Simulation summary

When Mg5Nb3N8 in R-3m, rhombohedral is calculated with r2SCAN, the states at the Fermi level is 0.18 per eV per atom.